Within r²SCAN+rVV10 on rev-vdW-DF2 geometries, an ordered monolayer of the sulfonic acid C4H10O3S (R-SO3H → RSO3* + ½ H2, R = butyl) on bare (111)-oriented platinum surface (areal density 4.28 nm⁻², 2-molecule supercell) (remark: not checked against measurements; includes a rearrangement of the surface) is found to have an energy of reaction per attached molecule starting from the unfunctionalised substrate and the gas (negative if downhill) of -1.04 eV.
Hf on Si's site next to Si on N's site in β-Si3N4 (space group P63/m) (charge -2, spin 1/2, on the N site with 3 Si at a mean 1.74 Å, about C1 symmetry, nucleus: Hf with 4 N at 2.07 to 2.93 Å, part of the defect, 2.78 Å from the atom with the most spin) was studied in r²SCAN on HSE06 geometries (remark: the isotropic part lacks core polarization), where its ¹⁷⁷Hf isotropic hyperfine parameter a_iso equals 67.9 MHz and its dipolar ¹⁷⁷Hf hyperfine coupling constant T (A∥ = a_iso + 2T) equals 7.93 MHz.
Within RPBE//rev-vdW-DF2, Ti(C6H6)2 adsorbed on Si-terminated C54-TiSi2(111) precovered with 1.7 C6H6 per nm² (1.82 nm² cell) (remark: the same calculation in rev-vdW-DF2 missed its lab check on clean surfaces) is found to have a surface binding energy of the adsorbate, Eb (negative if bound) of 0.35 eV.
the third intermediate in the aqueous cleavage of the Si-Si bond of SiF3-SiH2SiH3 (a cluster model of silicon) by F⁻ (3 further explicit waters, etchant at 1 mol/L, associative path; at this point: with the bond broken and a new group on the center) was studied in B3LYP-D4/C-PCM, where its Si–Si distance to the leaving group equals 6.062 Å, its length of the new Si-O bond equals 1.701 Å and its ∠(new bond, bond to LG) equals 2 degrees.
Within r²SCAN + Landauer transport, Sc at the Σ9 (114)[1-10] symmetric tilt grain boundary in bcc Mo (substituting for Mo, 2.37 solute atoms per nm²) (remark: this method missed its lab check on pure metals' clean boundaries; may not be converged) is found to have a solute-induced increase in specific grain boundary resistance of 0.005 fΩ m², a Sharvin-corrected specific resistance of 0.895 fΩ m², a ⟨R⟩, average electron reflection probability of 52.4 % and a Landauer G/A of 0.5851 ×10¹⁵ S/m².
Within HSE06 ΔSCF on r²SCAN+rVV10 geometries, a surface O atom (bonded to H and 2 La, and to Al of the adsorbate; donating an H bond to O; 0.1 Å above the adsorbate-free surface's top heavy atom) beside the adsorbed product of the step O-AlMe(OiPr)* + H2O → O-Al(OH)(OiPr)* + CH4 (earlier: AlMe2(OiPr) monomer binds at O-H and loses Me as CH4) on La2O3(0001) (hexagonal, hydroxylated, 10.0 OH/nm²) (areal coverage of 0.83 per square nanometer) (remark: its lab check passed, but had no case like this; one of several forms of this termination; the surface is metastable, as it has a lower form; the substrate's O line converged slowly; the product may have lower forms; a little less sure, as it converged slowly) is found to have a ΔEB(O 1s) relative to the substrate line of 3.26 eV.
the reaction Ru(acac)3(g) + 7/3 BH3(g) → Ru(s) + 7/3 BH2OC(CH3)(CHC(CH3)(O))(g) + 4/3 C2H4(g) + 2/3 CO2(g) + 5/6 H2(g) (acac: acetylacetonate) was studied in optB88-vdW//rev-vdW-DF2 (remark: this method missed its lab check, putting depositions too far uphill), where its E_elec(products) − E_elec(reactants) equals -3.97 eV, its reaction free energy at 200 °C with each gas at 1 bar equals -5.25 eV, its reaction free energy at 300 °C with each gas at 1 bar equals -5.51 eV and its reaction free energy at 400 °C with each gas at 1 bar equals -5.77 eV.
Within r²SCAN+rVV10 on rescaled rev-vdW-DF2 geometries, substitutional Ni replacing one N atom at a depth of 2.1 Å beneath the TiN(100) surface (remark: the same calculation in rev-vdW-DF2 missed its lab check on pure metals) is found to have a substitution energy (Ni taken from ferromagnetic solid Ni, N returned to gaseous NH3 minus 3/2 H2) of 4.75 eV and a ΔE_seg (this site minus the equivalent site at 4.3 Å depth) of -0.05 eV.